Simulation summary

Compound	Symmetry	Case	Functional	Volume [Å³/atom]
europium strontium selenide EuSrSe2	P4/mmm	-	PBE	30.0
Pt-Cu-Al compound Pt4CuAl10	I4/mmm	-	SevenNet-l3i5 (machine-learned potential)	17.3
Mo2Re2ZnAl	Cm	+1.2% biaxial strain in the (100) plane	PBEsol	14.7
scandium bismuth aluminum oxide Sc2BiAlO6	R3	-	PBE	12.2